Computed values

Cs2PdI2Br4 (I4/mmm), neutral Cs vacancy, 36-atom cell, from the pure elements
functional: r2SCAN+D3(BJ)-ATM
remark: doubtful: it includes the strain energy of another functional's geometry
formation energy E_f: 4.9 eV